Compound, Space group, System, Method, Mean nearest-neighbour distance [Å], Slab thickness between the outermost nuclei [Å], Smallest interatomic separation [Å]
ordered Rb0.2Na0.8I (110), C2/m, 8.8 Å film, DFT-HSE06, 3.045, 8.291, 2.879